Calculated properties

unsaturated bond on a Si atom bonded to three other Si atoms, close to the interface of HfSiO$_{4}$ on Si(001), 0.6 Å above the lower Si(001)/HfSiO$_{4}$ interface, in the Si, interface 2 by HISS (remark: one site in one model; shallow levels aren't counted) -> stable defect charge at E$_{F}$ − E$_{V}$ = 0, with E$_{V}$ that of Si 1 e, stable charge q with the Fermi energy at the bottom of the Si conduction band -1 e
interstitial H near the interface of SiO2 on Si(001) (model 3), 5.6 Å into the amorphous SiO2 from interface 1, bonded to 1 O at charge +1, bonded to 1 Si at charge -1 by DFT-HSE06 (remark: one site in one model; shallow levels aren't counted; its depth differs with its charge) -> stable defect charge at E$_{F}$ − E$_{V}$ = 0, with E$_{V}$ that of Si 1 e, stable charge q with the Fermi energy at the bottom of the Si conduction band -1 e
near-interface H interstitial in Si$_{4}$O$_{5}$N$_{2}$/Si(001), 0.5 Å from interface 1 in a-Si$_{4}$O$_{5}$N$_{2}$, bonded to 1 Si for q = +1 and to 1 Si for q = -1 by DFT-r2SCAN (remark: one site in one model; shallow levels aren't counted; includes a wider rearrangement of the stack) -> stable defect charge at E$_{F}$ − E$_{V}$ = 0, with E$_{V}$ that of Si 1 e, stable charge q with the Fermi energy at the bottom of the Si conduction band -1 e
V_Si near the Si$_{3}$N$_{4}$/Si(001) interface, 3.8 Å into the Si from interface 2, at a site bonded to 4 Si by DFT-r2SCAN (remark: one site in one model; shallow levels aren't counted; includes a wider rearrangement of the stack) -> stable defect charge at E$_{F}$ − E$_{V}$ = 0, with E$_{V}$ that of Si 0.00 e, stable charge q with the Fermi energy at the bottom of the Si conduction band -1 e